Ga-Zn-O in the amorphous phase (Ga:Zn at. ratio 1:5), Zn atom (bonded to 5 O; 3.58 Å from the defect) at an O vacancy (charge 0; the missing O was bonded to 4 Zn; nearest metals Zn at 1.6 Å, Zn at 1.7 Å, Zn at 1.9 Å, Zn at 2.4 Å and Zn at 3.1 Å)
functional: DFT-r2SCAN
remark: such values missed their lab check; a learned potential made the glass
⁶⁷Zn C_Q: 13.9 MHz
quadrupole asymmetry parameter η: 0.23